Q: What does PBEsol give for the (10-11) surface of CaAl2Ge2 (P-3m1) (6.5 Å film)?
A: The CBM depth below vacuum is 4.19 eV.

Q: What does r2SCAN give for a (11-20) slab of ZnGeAs₂ (zinc germanium arsenide) (R3m, #160) (6.0-Å-thick slab)?
A: The workfunction is 5.31 eV.

Q: What does PBEsol give for a (110) film of ScInN₂ (~9 Å slab cut parallel to the {100} planes of the cubic parent structure)?
A: The unit-cell edge length a is 4.552 angstrom, the b lattice parameter is 4.603 angstrom, the average nearest-neighbor distance is 2.215 angstrom and the thickness excluding van der Waals radii is 6.947 angstrom.

Task: estimate the PBE result for a (010)-oriented Cs₂AgCuO₂ surface (C2/m, #12) (11.8-Å-thick slab).
Answer: average nearest-neighbor distance 2.234 angstrom, height difference between the highest and lowest nuclei in the film 8.951 angstrom and minimum nearest-neighbour distance 1.829 angstrom

Q: What does vdW-DF-C09 give for a (11-20)-oriented LaY surface (P-6m2, #187) (5.3-Å-thick slab)?
A: The workfunction is 2.24 eV.

Q: What does WC give for a (100) film of MgZn (t_film ≈ 8 Å, surface ∥ parent {11-20}_hex, In replacing the outermost Mg)?
A: The calculated E_gap is 0.00 eV.

Q: What does PBE give for HfZrW₂O₈ (C222, #21)?
A: The Zr–neighbour distance averaged over the 6 closest atoms is 2.150 angstrom.

Task: estimate the PBEsol result for a (11-20) film of BaSi₂ (barium disilicide) (with a thickness of about 10 Å).
Answer: DOS near E_F (about ±0.2 eV) 0.323 states/eV per atom

Q: What does PBE give for C replacing N (C_N) (site 1 of 4) in Hf₅ZrN₆ (P2/m, #10) (doped with 8.33% carbon)?
A: The DOS near E_F (about ±0.4 eV) is 0.287 states/eV per atom.

Q: What does PBEsol give for Zr₃MoC₄ (R-3m, #166)?
A: The formation energy per atom is -0.70 eV atom⁻¹.

Q: What does PBE give for Si replacing Sb (Si_Sb) in a sheet of BiSbTe₃ (biaxial strain ε_∥ = +0.8%, Si doping level 14.3%) (remark: doubtful)?
A: The total spin moment per cell is 0.973 μ_B.

Q: What does PBEsol give for TiTaGe₂Si₂ (C2, #5)?
A: The volume is 14.8 Å³/atom.

Q: What does r2SCAN give for a (110)-oriented Fe₂CoPd surface (P4/mmm, #123) (7.8-Å-thick slab)?
A: The net magnetic moment μ is 2.08 μ_B/atom.

Q: What does r2SCAN give for Hf replacing Ti (Hf_Ti) in TiTaMo₄ (Amm2, #38) (1 out of 6)?
A: The DOS near E_F (about ±0.4 eV) is 0.678 states/eV per atom.

Task: estimate the PBEsol result for a neutral vacant In site (Va_In) in InGaAlSb₃ (P3m1, #156) (24-atom supercell, referenced to the pure elements) (remark: doubtful).
Answer: formation energy 1.69 eV

Task: estimate the AM05 result for Ni₃Al₄ (C2/m, #12) (remark: doubtful: it includes the strain energy of another functional's geometry).
Answer: formation energy per atom -0.36 eV atom⁻¹